the gas-phase reaction TeHI → TeH + I by ωB97M-V//PBE0-D3(BJ) (remark: spin-orbit coupling is treated only roughly) → bond-breaking enthalpy at 298 K 142.4 kJ mol⁻¹, ΔG (298 K, 1 bar) 112 kJ mol⁻¹, ΔG (500 K, 1 bar) 91 kJ mol⁻¹, ΔG (700 K, 1 bar) 71 kJ mol⁻¹
gas-phase reaction Hf(nBu)(NMe2)3 → Hf(NMe2)3 + nBu by r²SCAN-D4//PBE0-D3(BJ) (remark: not checked against measurements) → bond-breaking enthalpy at 298 K 287.5 kJ mol⁻¹
gas-phase reaction BCpMe2 → BCpMe + Me by ωB97M-V//PBE0-D3(BJ) in PySCF (remark: not checked against measurements) → bond-breaking enthalpy at 298 K 398.9 kJ mol⁻¹
the gas-phase reaction Si(OMe)3(OtBu) → Si(OMe)2(OtBu) + OMe by ωB97M-V//PBE0-D3(BJ) (remark: not checked against measurements) → bond-breaking enthalpy at 298 K 522.4 kJ mol⁻¹, ΔG (298 K, 1 bar) 467 kJ mol⁻¹, ΔG (500 K, 1 bar) 428 kJ mol⁻¹, ΔG (700 K, 1 bar) 389 kJ mol⁻¹
gas-phase reaction SnH3(OH) → SnH2(OH) + H by ωB97M-V//PBE0-D3(BJ) → bond-breaking enthalpy at 298 K 309.6 kJ mol⁻¹, ΔG (298 K, 1 bar) 275 kJ mol⁻¹, ΔG (500 K, 1 bar) 250 kJ mol⁻¹, ΔG (700 K, 1 bar) 225 kJ mol⁻¹
gas-phase reaction Mn(SiH3)(CO)5 → Mn(SiH3)(CO)4 + CO by r²SCAN-D4//PBE0-D3(BJ) (remark: this method missed its lab check) → bond-breaking enthalpy at 298 K 202.7 kJ mol⁻¹
gas-phase reaction Ti(OMe)3(SMe) → Ti(OMe)3 + SMe by ωB97M(2)//PBE0-D3(BJ) (remark: not checked against measurements) → bond-breaking enthalpy at 298 K 284.5 kJ mol⁻¹
the gas-phase reaction LaCl3 → LaCl2 + Cl by PBE0-D3(BJ) (remark: not checked against measurements) → bond-breaking enthalpy at 298 K 512.7 kJ mol⁻¹, ΔS of reaction at T = 298 K and p = 1 bar 125 J/(mol K)